First-principles data

## bare TiN(100), full inhibitor layer of 2,2,6,6-tetramethyl-3,5-heptanedione (enol) (bound by Hthd → C11H19O2* + ½ H2), 1.78 nm² cell, 1.7 molecules per nm²
r²SCAN+rVV10 results
remark: this method missed its lab check on layers' densities and losses
average energy change of the reaction per molecule: -2.65 eV